Ca-Pd-Cu-Sn compound Ca2PdCu3Sn4 in P-4m2
functional: r2SCAN
dip position in the reflection spectrum: 500 nm
reflectance at the dip: 36 %

CuInO(PO4) in Pnma
functional: r2SCAN
modulus of the indium nuclear quadrupole coupling e²Qq/h: 114 MHz
highest In NQR frequency: 18.3 MHz
principal EFG component Vzz at the P site: 1.70 ×10²¹ V/m²
quadrupole asymmetry parameter for phosphorus: 0.89

CrCu4Sn in F-43m
functional: r2SCAN
total DOS at the Fermi energy calculated with SOC: 0.30 per eV per atom

La-Ag-Sn compound LaAg3Sn2 in C2/m
functional: r2SCAN
lightness in the CIE L*a*b* color space: 79
a* value: 0.00
b* coordinate in CIELAB colour space: 1
chroma in the CIE L*a*b* colour space: 1

C7H5FO3 in P2_1/c
functional: r²SCAN+rVV10
effective electron mass at 5° to the c direction: 2.4 m_e
electron effective mass me* along the b direction: 2.9 m_e
electron effective mass at 5° from the normal to the bc plane: 5.6 m_e

Ca-Ag-Ga compound CaAgGa in Imm2
functional: r2SCAN
E_form: -0.46 eV/atom

NaBiS2 (sodium bismuth sulfide) in R-3m
functional: r²SCAN + spin-orbit coupling
magnitude of the valence-band spin splitting: 0.00 meV
valence-band spin-splitting constant: 0.00 eV Å
conduction band spin-splitting energy: 0.00 meV
CB spin-splitting coefficient α: 0.00 eV Å

gold iridium selenide AuIrSe4 in P2/m
functional: r²SCAN shifted to the HSE06 gap
long-wavelength refractive index: 3.91
optical dielectric constant: 15.3
n at 589 nm: 4.70
optical birefringence (λ → ∞): 0.762
birefringence value (Δn) at λ = 589 nm: 1.453
direct absorption onset at α = 1 μm⁻¹: 1.31 eV

Ta2Se9 in P-1
functional: r²SCAN+rVV10
electron effective mass me* at 12° from a: 0.63 m_e
me* at 12° from the (010) plane normal: 2.3 m_e
effective electron mass at 5° to the c direction: 5.5 m_e

Ir-Pt compound IrPt4 in R-3m
functional: r2SCAN
absorptive part of the interband relative permittivity at 0.5 eV: 234
absorptive part of the interband relative permittivity at 0.75 eV: 95
absorptive part of the interband relative permittivity at 1 eV: 55
absorptive part of the interband relative permittivity at 1.25 eV: 37
absorptive part of the interband relative permittivity at 1.5 eV: 30
absorptive part of the interband relative permittivity at 2 eV: 23

potassium lead magnesium chloride K3PbMg2Cl9 in P-3m1
functional: r²SCAN+rVV10 shifted to the HSE06 gap
direct absorption onset at α = 1 μm⁻¹: 5.37 eV
calculated E_onset − Eg: 0.20 eV
direct absorption onset at α = 10 μm⁻¹: 5.38 eV
linear absorption coefficient (direct transitions, 589 nm): 0.00 per μm
η_max of an ideal 0.5 μm thick solar cell (direct transitions only): 0.0 %

La-Rh-Ga-Sn compound La2RhGa4Sn2 in I4/mmm
functional: r2SCAN
unscreened Drude plasma frequency ħω_p: 4.01 eV
lowest principal unscreened plasma frequency: 3.79 eV
lowest plasmon excitation energy: 13.70 eV
solar-weighted absorptance of an optically thick sample: 41 %
visible light transmittance of a 10 nm film: 20 %
hyperbolic bandwidth: 0.00 eV

rubidium potassium indium bromide Rb2K3InBr6 in C2/m
functional: r²SCAN+rVV10
In 5p orbital occupancy per atom: 0.8
Br 4p orbital occupancy per atom: 5.7
occupied Br 4p band center relative to the valence band maximum: -1.76 eV

LiSc(CO3)2 in R-3
functional: r2SCAN
E_form: -2.25 eV/atom

Ba8PdAg2Au in P2/m
functional: r2SCAN
Ba 5p orbital occupancy per atom: 6.0
centroid of the occupied Ba 5p PDOS (EF = 0): -14.66 eV
Pd 4d orbital occupancy per atom: 9.7
centroid of the occupied Pd 4d PDOS (EF = 0): -3.01 eV
Ag 4d orbital occupancy per atom: 9.9
centroid of the occupied Ag 4d PDOS (EF = 0): -5.22 eV

Cs2BaP2O7 in P21/c
functional: r2SCAN
electron density-of-states effective mass: 0.49 m_e
electron effective density of states (Nc) at 300 K: 8.6e+18 per cm³
CB1–CB2 separation: 0.76 eV
mh: 13 m_e
effective hole mass for density of states calculations: 8.5 m_e
VB effective density of states at 300 K: 6.2e+20 per cm³